Simulation summary

## amorphous Ga-Zn mixed oxide with a molar Ga-to-Zn ratio of 1:5, O atom (bonded to 1 Ga and 3 Zn at 1.92 to 2.11 Å), pristine, quenched model 6
r2SCAN results
remark: such values missed their lab check; a learned potential made the glass
quadrupole coupling C_Q of ¹⁷O: -2.87 MHz
field-gradient asymmetry η: 0.43

## amorphous In-Zn mixed oxide with a molar In-to-Zn ratio of 5:1, O atom (bonded to 4 In; 3.28 Å from the defect) at an O vacancy (charge +2; the missing O was bonded to 1 In and 2 Zn; nearest metals In at 2.2 Å, Zn at 2.3 Å, Zn at 2.5 Å, In at 3.2 Å and In at 3.7 Å)
LAK on r2SCAN geometries results
remark: such values missed their lab check; a learned potential made the glass
quadrupole coupling C_Q of ¹⁷O: 2.92 MHz

## amorphous phase of In-Ga-Zn-O with 4:1:1 cation stoichiometry, O atom (bonded to 3 In and 1 Ga; 3.88 Å from the defect) at an O vacancy with one H 4.1 Å away (charge -1; as H on metal; the missing O was bonded to 3 In and 1 Ga; the metals nearest to the vacant site are In at 1.6 Å, In at 1.7 Å, In at 2.5 Å, In at 3.3 Å and In at 3.4 Å)
HSE06 on r2SCAN geometries results
remark: such values missed their lab check; a learned potential made the glass; it may ionize in a larger cell; metals trap two of the electrons, and in HSE06 such forms are almost never as stable as charge +1
quadrupole coupling C_Q of ¹⁷O: 4.61 MHz

## amorphous phase of In-Ga-Zn-O with 2:1:3 cation stoichiometry, O atom (bonded to 1 In and 4 Zn; 3.57 Å from the defect) at interstitial H (charge -1; as H on metal; nearest metals Zn at 1.7 Å, In at 1.8 Å, Zn at 2.7 Å, Zn at 2.8 Å and Zn at 3.0 Å)
LAK on r2SCAN geometries results
remark: such values missed their lab check; a learned potential made the glass; usually not the lowest form at this charge; includes a lasting rearrangement of the glass
quadrupole coupling C_Q of ¹⁷O: -1.90 MHz

## amorphous phase of In-Ga-Zn-O with 1:3:6 cation stoichiometry, O atom (bonded to 1 In and 2 Zn; 2.84 Å from the defect) at an O vacancy holding one H (charge -1; as H on metal; the missing O was bonded to 4 Zn; nearest metals Zn at 1.6 Å, Zn at 1.8 Å, Zn at 1.8 Å, Zn at 2.3 Å and Zn at 3.1 Å)
HSE06 on r2SCAN geometries results
remark: such values missed their lab check; a learned potential made the glass; metals trap two of the electrons, and in HSE06 such forms are almost never as stable as charge +1
quadrupole coupling C_Q of ¹⁷O: 5.31 MHz

## amorphous In-Ga mixed oxide with a molar In-to-Ga ratio of 1:1, O atom (neighbours Ga at 2.01 Å (which has 5 O), In at 2.12 Å (5 O), In at 2.16 Å (5 O), In at 2.32 Å (5 O); 2.4 Å from the defect) at an O vacancy (charge +2; the missing O was bonded to 1 In and 2 Ga; nearest metals Ga at 1.9 Å, Ga at 2.1 Å, In at 2.4 Å, In at 3.4 Å and In at 3.6 Å)
r2SCAN results
remark: such values missed their lab check; a learned potential made the glass
quadrupole coupling C_Q of ¹⁷O: -1.68 MHz
field-gradient asymmetry η: 0.71

## In₂O₃ in the amorphous phase, O atom (bonded to 3 In; 3.56 Å from the defect) at an O vacancy with one H 2.8 Å away (charge -1; as H on metal; the missing O was bonded to 4 In; the metals nearest to the vacant site are In at 1.8 Å, In at 2.1 Å, In at 2.1 Å, In at 2.6 Å and In at 3.7 Å)
r2SCAN results
remark: such values missed their lab check; a learned potential made the glass; it may ionize in a larger cell; metals trap two of the electrons, and in HSE06 such forms are almost never as stable as charge +1
quadrupole coupling C_Q of ¹⁷O: 4.64 MHz
field-gradient asymmetry η: 0.58

## amorphous phase of In-Ga-Zn-O with 5:1:6 cation stoichiometry, O atom (bonded to 2 In and 2 Zn; 2.96 Å from the defect) at an O vacancy holding two H (charge +2; as one H on metal and a hydroxyl; the missing O was bonded to 1 In and 2 Zn; nearest metals Zn at 1.9 Å, Zn at 2.0 Å, In at 2.2 Å, Zn at 2.7 Å and Zn at 3.1 Å)
LAK on r2SCAN geometries results
remark: such values missed their lab check; a learned potential made the glass
quadrupole coupling C_Q of ¹⁷O: 2.47 MHz

## amorphous In-Ga mixed oxide with a molar In-to-Ga ratio of 1:5, O atom (bonded to 1 In and 2 Ga; 3.99 Å from the defect) at an O vacancy (charge +2; the missing O was bonded to 1 In and 2 Ga; nearest metals In at 1.9 Å, Ga at 2.0 Å, Ga at 2.6 Å, Ga at 2.7 Å and In at 3.3 Å)
HSE06 on r2SCAN geometries results
remark: such values missed their lab check; a learned potential made the glass; includes a lasting rearrangement of the glass
quadrupole coupling C_Q of ¹⁷O: 6.31 MHz

## amorphous In-Ga oxide (In:Ga = 1:2), O atom (bonded to 1 In and 2 Ga; 3.78 Å from the defect) at an O vacancy holding two H (charge +2; as one H on metal and a hydroxyl; the missing O was bonded to 3 Ga; nearest metals Ga at 2.0 Å, Ga at 2.1 Å, Ga at 2.3 Å, Ga at 2.8 Å and Ga at 3.1 Å)
HSE06 on r2SCAN geometries results
remark: such values missed their lab check; a learned potential made the glass
quadrupole coupling C_Q of ¹⁷O: 4.48 MHz

## amorphous In-Zn mixed oxide with a molar In-to-Zn ratio of 2:1, O atom (bonded to 3 In and 1 Zn; 2.84 Å from the defect) at interstitial H (charge -1; as a hydroxyl; nearest metals In at 2.5 Å, Zn at 2.5 Å, In at 2.6 Å, In at 2.7 Å and In at 3.0 Å)
LAK on r2SCAN geometries results
remark: such values missed their lab check; a learned potential made the glass; it may ionize in a larger cell; metals trap two of the electrons, and in HSE06 such forms are almost never as stable as charge +1
quadrupole coupling C_Q of ¹⁷O: 3.62 MHz

## amorphous In-Zn mixed oxide with a molar In-to-Zn ratio of 1:2, O atom (bonded to 1 In and 3 Zn at 1.97 to 2.16 Å), pristine, quenched model 3
r2SCAN results
remark: such values missed their lab check; a learned potential made the glass
quadrupole coupling C_Q of ¹⁷O: -1.73 MHz
field-gradient asymmetry η: 0.72